First-principles data

With r²SCAN+rVV10, we obtain for anatase TiO2 with 3 Te for Ti in 8 formula units (one quasi-random cell, stress-free, space group P1) (remark: not checked against measurements; the anatase cell is partly reconstructed) an effective coordination number of Ti of 4.8, a greatest distance of any Ti atom from its ideal site of 0.93 Å and a greatest distance of any O atom from its ideal site of 1.59 Å.